At the r2SCAN+SOC level, B2 TiCo (Pm-3m) shows a density of electronic states g(E) within roughly 0.2 eV on either side of the Fermi level of 0.605 states/eV per atom, a maximum local spin moment of 1.363 Bohr magnetons and a magnitude of the largest atomic orbital magnetic moment of 0.039 Bohr magnetons.
At the DFT-r2SCAN level, MgCd2HgTe4 (P2/m, monoclinic) shows a density of electronic states g(E) within roughly 0.2 eV on either side of the Fermi level of 0.251 states/eV per atom.
According to TM, Zr2CSb (P63/mmc) has a density of electronic states g(E) within roughly 0.2 eV on either side of the Fermi level of 0.493 states/eV per atom.
According to DFT-r2SCAN, CaCuGaAl2 (I4mm, tetragonal) has a density of electronic states g(E) within roughly 0.2 eV on either side of the Fermi level of 0.320 states/eV per atom, a Drude plasma energy ħω_p averaged over directions of 5.862 eV, an in-plane Drude plasma frequency of 5.752 eV, an intraband plasma energy for polarisation parallel to the c axis of 6.075 eV, a ρ_0λ averaged over transport directions of 12.92 10⁻¹⁶ Ω m² and a resistivity–mean free path product in the basal plane of 13.21 10⁻¹⁶ Ω m².
According to MS0, Y3CuSi2Al3 (P-62m) (on the lattice of Y3CuGa2Al3) has a density of electronic states g(E) within roughly 0.2 eV on either side of the Fermi level of 0.450 states/eV per atom.
According to DFT-PBEsol, C54-TiSi2 (under uniaxial strain of +2.4% in the [100] direction) has a density of electronic states g(E) within roughly 0.2 eV on either side of the Fermi level of 0.361 states/eV per atom, a ΔE vs. the undeformed cell of 7.361 meV/atom and a uniaxial stress (tension positive) of 6.823 GPa.
At the DFT-HSE06 level, Ba2LiAuAs2 (P-6m2) shows a density of electronic states g(E) within roughly 0.2 eV on either side of the Fermi level of 0.018 states/eV per atom.
According to TM, RhGa (Pm-3m, cubic) (with the lattice vectors of CoGa) has a density of electronic states g(E) within roughly 0.2 eV on either side of the Fermi level of 0.285 states/eV per atom and a Fermi-surface average of v_F of 5.676 10⁵ m/s.
According to HSE06+D3(BJ), ZrMoS4 (Pm, monoclinic) ((001) biaxial strain, ε = -1.5%) has a density of electronic states g(E) within roughly 0.2 eV on either side of the Fermi level of 0.205 states/eV per atom, a ΔE vs. the undeformed cell of 6.557 meV/atom and a mean in-plane stress (negative in compression) of -3.775 GPa.
According to WC, MnFe2Sn (Fm-3m) (remark: not the ground state) has a density of electronic states g(E) within roughly 0.2 eV on either side of the Fermi level of 1.157 states/eV per atom, a Fermi-surface average of v_F of 1.345 10⁵ m/s, an electron spin polarization in an energy window around E_F of 87.49 % and a maximum local spin moment of 2.629 Bohr magnetons.
According to DFT-r2SCAN, Rh2PtNiAl4 (R-3m, rhombohedral) ([1-100], [0001] shear strain component = +1.5%) has a density of electronic states g(E) within roughly 0.2 eV on either side of the Fermi level of 0.548 states/eV per atom, a ΔE vs. the undeformed cell of 0.093 meV/atom and a shear stress τ of 0.148 GPa.
According to WC, Sc6TaSbO2 (Fm-3m, cubic) (with the lattice vectors of Sc6TaNbO2) has a density of electronic states g(E) within roughly 0.2 eV on either side of the Fermi level of 1.204 states/eV per atom.